Crystal & Case & Functional & Remark & Result \\
\hline
($\bar{1}$11) facet of monoclinic HfO$_{2}$ bearing 2.3 terminal and 2.3 bridging hydroxyl (OH) groups per square nanometer & bis(cyclopentadienyl)ruthenium adsorbed, surface cell area 1.31 nm² & transition-state theory on rev-vdW-DF2//r2SCAN+rVV10 & not checked against measurements; the reference surface relaxed to a lower form & activation energy for molecular desorption from the Arrhenius equation at 250 °C 0.54 eV; 150 °C rate constant for desorption as the intact molecule, as log10(k/s⁻¹) 9.9; 250 °C rate constant for desorption as the intact molecule, as log10(k/s⁻¹) 11.2; 350 °C rate constant for desorption as the intact molecule, as log10(k/s⁻¹) 12.0; 450 °C rate constant for desorption as the intact molecule, as log10(k/s⁻¹) 12.5 \\
OH-terminated disordered RuO$_{2}$ layer on Ru(0001) at 3.8 OH/nm², modelling native ruthenium oxide & H2O adsorbed on a full inhibitor layer of acetylacetone (enol) (bound by Hacac + OH* → C5H7O2* + H2O; 2.5 per nm²), surface cell area 1.57 nm² & transition-state theory on r2SCAN+rVV10 & this method missed its lab check on layers' densities and losses; one patch of a glass that a learned potential made & activation energy for molecular desorption from the Arrhenius equation at 250 °C 1.16 eV; log10(ν$_{des}$ / s⁻¹) for desorption of the intact molecule at 250 °C 17.1; 150 °C rate constant for desorption as the intact molecule, as log10(k/s⁻¹) 3.2; 250 °C rate constant for desorption as the intact molecule, as log10(k/s⁻¹) 5.8; 350 °C rate constant for desorption as the intact molecule, as log10(k/s⁻¹) 7.6; 450 °C rate constant for desorption as the intact molecule, as log10(k/s⁻¹) 8.9 \\
clean (110) facet of W & AlCl3 adsorbed on a full inhibitor layer of butanethiol (bound by BuSH → C4H9S* + ½ H2; 6.1 per nm²), less one molecule per cell,, surface cell area 1.48 nm² & transition-state theory on optB88-vdW//r2SCAN+rVV10 & not checked against measurements; it binds more strongly between the inhibitors; the reference layer relaxed to a lower form; with estimated vibrations & activation energy for molecular desorption from the Arrhenius equation at 250 °C 0.46 eV; 150 °C rate constant for desorption as the intact molecule, as log10(k/s⁻¹) 10.6; 250 °C rate constant for desorption as the intact molecule, as log10(k/s⁻¹) 11.7; 350 °C rate constant for desorption as the intact molecule, as log10(k/s⁻¹) 12.3 \\
α-cristobalite SiO$_{2}$(101) surface with a single-silanol density of 4.9 nm⁻² & tetrakis(ethylmethylamido)hafnium adsorbed, surface cell area 1.63 nm² & transition-state theory on rev-vdW-DF2//r2SCAN+rVV10 & not checked against measurements & activation energy for molecular desorption from the Arrhenius equation at 250 °C 0.98 eV; 150 °C rate constant for desorption as the intact molecule, as log10(k/s⁻¹) 8.4; 250 °C rate constant for desorption as the intact molecule, as log10(k/s⁻¹) 10.6; 350 °C rate constant for desorption as the intact molecule, as log10(k/s⁻¹) 12.2 \\